Calculated properties

| compound | symmetry | system | method | result |
|---|---|---|---|---|
| orthorhombic Fe5 La1 P3 | #63 | double counting: fixed, bands: r2scan, kelvin: 600 | r2SCAN+DMFT at 600 K with a fixed double counting, paramagnetic | paramagnet's gap by DMFT 0.0 eV; largest instantaneous local moment along one axis by DMFT 1.96 μB |
| CrRu4Ga2Al | I4mm | double counting: fixed, kelvin: 600 | PBEsol+DMFT at 600 K with a fixed double counting, paramagnetic | paramagnet's gap by DMFT 0.0 eV; mass enhancement by DMFT 1.90; electronic heat capacity coefficient γ by DMFT, per formula unit 47.5 mJ/(mol K²); lasting local moment by DMFT 1.80 μB; instantaneous local moment by DMFT 2.57 μB |
| cubic Ga3 Nb1 V4 | #229 | double counting: fixed, bands: pbesol, kelvin: 600 | PBEsol+DMFT at 600 K with a fixed double counting, paramagnetic | paramagnet's gap by DMFT 0.0 eV; mass enhancement by DMFT 1.73; electronic heat capacity coefficient γ by DMFT, per formula unit 50.8 mJ/(mol K²); paramagnet's largest lasting local moment along one axis by DMFT 0.83 μB; largest instantaneous local moment along one axis by DMFT 2.11 μB |
| hexagonal Mn5 Mo3 Zr4 | #187 | double counting: fixed, kelvin: 600 | PBEsol+DMFT at 600 K with a fixed double counting, paramagnetic | paramagnet's gap by DMFT 0.0 eV; lasting local moment by DMFT 2.00 μB; instantaneous local moment by DMFT 2.83 μB |
| antiperovskite MgCo<sub>3</sub>C | - | double counting: fixed, bands: pbesol, kelvin: 600 | PBEsol+DMFT at 600 K with a fixed double counting, paramagnetic | paramagnet's gap by DMFT 0.0 eV; mass enhancement by DMFT 2.00; electronic heat capacity coefficient γ by DMFT, per formula unit 24.3 mJ/(mol K²); paramagnet's largest lasting local moment along one axis by DMFT 0.38 μB; largest instantaneous local moment along one axis by DMFT 1.44 μB |
| Ti6O | P-31m | - | PBEsol+DMFT at 600 K with a fixed double counting, paramagnetic | paramagnet's gap by DMFT 0.0 eV; mass enhancement by DMFT 1.21; electronic heat capacity coefficient γ by DMFT, per formula unit 13.1 mJ/(mol K²); instantaneous local moment by DMFT 1.64 μB; lasting local moment by DMFT 0.11 μB |
| Ta4Mn7Si | P-3m1 | double counting: fixed, bands: pbesol, kelvin: 600 | PBEsol+DMFT at 600 K with a fixed double counting, paramagnetic | paramagnet's gap by DMFT 0.0 eV; mass enhancement by DMFT 1.76; electronic heat capacity coefficient γ by DMFT, per formula unit 63.9 mJ/(mol K²); paramagnet's largest lasting local moment along one axis by DMFT 0.81 μB; largest instantaneous local moment along one axis by DMFT 2.16 μB |
| pyrochlore La<sub>2</sub>Mo<sub>2</sub>O<sub>7</sub> | - | j: 0.2, double counting: following, bands: r2scan, kelvin: 600 | r2SCAN+DMFT at 600 K with J = 0.2 eV, paramagnetic | paramagnet's gap by DMFT 0.0 eV; paramagnet's largest lasting local moment along one axis by DMFT 1.35 μB; largest instantaneous local moment along one axis by DMFT 1.89 μB |